Simulation summary

Calculations on Au3Ag3In2 [P3m1] with WC (remark: doubtful) yield a N(E) within ~0.2 eV of EF of 0.330 states/eV per atom.
With r2SCAN+rVV10, we obtain for the (010) surface of FeBi2F8 [C2/m] (11.0 Å film) (remark: doubtful: it includes the strain energy of another functional's geometry) a surface formation energy of 0.5 J m⁻².
Calculations on the (110) surface plane of Pt3AuZn2 [P4/mmm] (10.1 Å film) with HSE06 yield a calculated E_gap of 0.0 eV.
Calculations on the (100) surface plane of Rh3Sn4 [C2/m] (12.5 Å film) with r2SCAN yield a work function of 4.3 eV.
With r2SCAN, we obtain for the (010) surface plane of CdZn4S2Te3 [Cm] (4.2 Å film) a surface formation energy of 0.3 J m⁻².
With PBEsol, we obtain for the (11-20) surface of ZrInSeS [R3m] (7.2 Å film) a work function of 4.2 eV.
Calculations on Hf3Zr2CN4 [I4mm] with PET-OMat-S (machine-learned potential) yield an E_f of -1.7 eV atom⁻¹.
With r2SCAN+D4, we obtain for Al substituting for Hg in HgZn2S2Te [Imm2] (1 in 5) a calculated largest gap near EF of 0.686 eV and a calculated gap between the highest occupied and lowest unoccupied levels of 0.000 eV.
Calculations on Mo incorporated on the Zr sublattice (Mo(Zr)) in Sc2ZrN3 [P-3m1] (1 in 4) with HSE06 yield an energy of substitution of 3.2 eV.
With r2SCAN, we obtain for ScFe4As2 [P42/mnm] a magnetic moment per atom of 1.2 μB/atom.
Calculations on a neutral In vacancy (V(In)) (next to 1 In, 2 S and 1 Se) in In3GaSe2S2 [Cm] (24-atom cell, from the pure elements) with HSE06+D3(BJ) (remark: doubtful: it includes the strain energy of another functional's geometry) yield an energy of formation of 4.3 eV.
With PBEsol, we obtain for the (10-10) surface plane of WB4 [P6_3/mmc] (10.2 Å film) a surface formation energy of 3.1 J m⁻².
With r2SCAN, we obtain for Ag incorporated on the Cu sublattice (Ag(Cu)) (site 1 of 2) in NiCu6Zn [P4/mmm] (1 in 24) a N(E) within ~0.4 eV of EF of 0.348 states/eV per atom.
Calculations on a neutral Zn vacancy (V(Zn)) (site 2 of 4) in CdZnSSe [R3m] (48-atom cell) with r2SCAN yield an average nearest-neighbor outward relaxation at the defect site of 0.140 Å and a largest host-atom relaxation distance of 0.192 Å.
With HISS, we obtain for NiAl4 [I4/mmm] a N(E) within ~0.2 eV of EF of 0.270 states/eV per atom.
Calculations on Cr3MoB4 [Cm] with PET-OMat-S (machine-learned potential) yield a G_VRH of 184.2 GPa, an E_VRH of 450.8 GPa, a frequency of the highest optical mode at Γ in the computed cell of 796.0 cm-1, a mixing enthalpy with respect to Cmcm CrB and Cmcm MoB of 31.18 meV/atom, a Poisson's ratio (Hill) of 0.223 and a longitudinal wave velocity of the polycrystalline aggregate of 8.681 km s⁻¹.